First-principles data

TiS₂ (I4̄2d) by GGA-PBEsol (remark: doubtful) => hole conductivity effective mass (directional harmonic mean) 2.929 m_0
WSnO₅ (Pm), -1.5% biaxial strain parallel to (001) by GGA-PBEsol (remark: doubtful) => hole conductivity effective mass (directional harmonic mean) 2.056 m_0, energy difference ΔE with respect to the unstrained lattice 6.258 meV per atom
GaAlP2 (P-4m2), -1.6% biaxial strain in the (100) plane by GGA-PBEsol => hole conductivity effective mass (directional harmonic mean) 0.283 m_0, energy difference ΔE with respect to the unstrained lattice 6.066 meV per atom, average in-plane stress (σ_xx + σ_yy)/2 (tensile > 0) -2.943 GPa
ordered GaP₀.₇₅As₀.₂₅ (Amm2), under 3 GPa pressure by GGA-PBE => hole conductivity effective mass (directional harmonic mean) 0.181 m_0
ScLiF₄ (R3̄m), with the lattice vectors of LiGaF₄ by DFT-LDA (remark: doubtful) => hole conductivity effective mass (directional harmonic mean) 2.308 m_0
Zn2SSe (P3m1), +2.25% biaxial strain in the (0001) plane, other dimensions held by PBEsol+D3 => hole conductivity effective mass (directional harmonic mean) 0.328 m_0
ordered In₀.₅Ga₀.₅S, two-dimensional crystal, with the lattice vectors of InGaSe₂ by GGA-PBE (remark: doubtful) => hole conductivity effective mass (directional harmonic mean) 1.925 m_0
ordered Sn₀.₂₅Ge₀.₇₅Se₀.₅S₀.₅ (Pm), +3% biaxial strain parallel to (001) by rev-vdW-DF2 => hole conductivity effective mass (directional harmonic mean) 0.665 m_0, energy difference ΔE with respect to the unstrained lattice 9.919 meV per atom, average in-plane stress (σ_xx + σ_yy)/2 (tensile > 0) 2.221 GPa
AlB₃N₄ (Imm2), under 3 GPa pressure by GLLB-SC (remark: doubtful) => hole conductivity effective mass (directional harmonic mean) 1.315 m_0
Sr2TiSnO6 (I4/m) by GGA-PBE (remark: doubtful) => hole conductivity effective mass (directional harmonic mean) 1.728 m_0
ordered Hf₀.₂₅Zr₀.₅Ti₀.₂₅O₂ (Pm), (100) in-plane biaxial strain of -2.25%, no out-of-plane cell relaxation by GGA-PBEsol (remark: doubtful) => hole conductivity effective mass (directional harmonic mean) 1.496 m_0
InGa5N6 (Cm), +3% uniaxial strain along [100], other dimensions held by PBE+D3(BJ) => hole conductivity effective mass (directional harmonic mean) 0.342 m_0
ordered GaTe₀.₅Se₀.₅ (P4/mbm) by GGA-PBE => hole conductivity effective mass (directional harmonic mean) 0.384 m_0, total-energy difference E − E(ordered Fmmm) -7.223 meV per atom
GeO₂ (I4̄m2) by DFT-LDA => hole conductivity effective mass (directional harmonic mean) 4.243 m_0
ordered Sn₀.₅Si₀.₅O₂ (C2) by GGA-PBE => hole conductivity effective mass (directional harmonic mean) 2.039 m_0
Hf₂ZrS₄Se₂ (P3m1), -1% biaxial strain parallel to (0001) by PBE+D3(BJ) (remark: doubtful: the gap is so narrow that the bands may be inverted) => hole conductivity effective mass (directional harmonic mean) 0.295 m_0
PbAg₂O₂ (C2/c), uniaxially strained by -2% along [100] by GGA-PBE (remark: doubtful) => hole conductivity effective mass (directional harmonic mean) 0.974 m_0
W4Se7S (Cm), -3% biaxial strain in the (001) plane, other dimensions held by PBE+D3(BJ) => hole conductivity effective mass (directional harmonic mean) 0.748 m_0, energy difference ΔE with respect to the unstrained lattice 19.42 meV per atom, average in-plane stress (σ_xx + σ_yy)/2 (tensile > 0) -5.736 GPa
Ca3SnI8 (P3m1), +1% biaxial strain in the (0001) plane, other dimensions held by rev-vdW-DF2 (remark: doubtful) => hole conductivity effective mass (directional harmonic mean) 2.307 m_0
Cs2Ge2Cl3Br3 (P-4m2) by GGA-PBEsol => hole conductivity effective mass (directional harmonic mean) 0.086 m_0
ordered Ga₀.₈Al₀.₂P (R3m) by vdW-DF-C09 => hole conductivity effective mass (directional harmonic mean) 0.218 m_0
Ge₂SbAsSe₅ (P3m1) by GGA-PBE (remark: doubtful: the gap is so narrow that the bands may be inverted) => hole conductivity effective mass (directional harmonic mean) 0.169 m_0
GaInSc₄N₆ (C2/m) by DFT-LDA (remark: doubtful) => hole conductivity effective mass (directional harmonic mean) 0.534 m_0
Al₂Ga₃InP₆ (Cm) by GGA-PBEsol => hole conductivity effective mass (directional harmonic mean) 0.315 m_0
Na2TaNbO6 (Pmm2), at 3 GPa by r²SCAN (remark: doubtful) => hole conductivity effective mass (directional harmonic mean) 1.573 m_0
ordered Ga₀.₇₅Al₀.₂₅P (R3m) by r²SCAN+rVV10 => hole conductivity effective mass (directional harmonic mean) 0.277 m_0
Pb2ZrTiO6 (I4mm), -2% biaxial strain in the (001) plane by GGA-PBEsol => hole conductivity effective mass (directional harmonic mean) 0.477 m_0, energy difference ΔE with respect to the unstrained lattice 6.490 meV per atom, average in-plane stress (σ_xx + σ_yy)/2 (tensile > 0) -3.442 GPa
Sn₃La₂Na₂O₁₀ (I4/mmm) by r²SCAN (remark: doubtful) => hole conductivity effective mass (directional harmonic mean) 2.934 m_0
TiSiC₂ (P3m1) by GGA-PBE => hole conductivity effective mass (directional harmonic mean) 0.575 m_0
PbGe₃S₄ (Pm), with the lattice vectors of PbGe₃Se₄ by r²SCAN => hole conductivity effective mass (directional harmonic mean) 1.744 m_0
ordered Cs₀.₅Rb₀.₅ScSe₂ (C2/m), uniaxially strained by -1.5% along [001] by GGA-PBE => hole conductivity effective mass (directional harmonic mean) 0.388 m_0, energy difference ΔE with respect to the unstrained lattice 1.195 meV per atom, uniaxial stress (+ tensile, − compressive) -0.845 GPa
PtHfS₂Se₂ (Pm), shear strain of +6.75% between the [010] and [100] directions by GGA-PBE => hole conductivity effective mass (directional harmonic mean) 0.545 m_0